At the HSE level, a Ge vacancy near the pseudomorphic Si₀.₇₅Ge₀.₂₅/Si(001) interface (0.7 Å into the Si0.75Ge0.25 from interface 1, at a site bonded to 4 Si, Fermi level at the VBM of Si0.75Ge0.25, against Ge) (remark: one site in one model; the defect moves or rebonds away from this site; not checked against measurements) shows a ΔE_f, charge state -1 of 4.06 eV. At the optB88-vdW//rev-vdW-DF2 level, Al(N(CH3)2)(acac) adsorbed on Al/Co-terminated CoAl(110) (acac: acetylacetonate) (remark: the same calculation in rev-vdW-DF2 missed its lab check) shows an E_form (ref. Al(s), CH₄(g), H₂O(g), NH₃(g), H₂(g)) of 2.37 eV.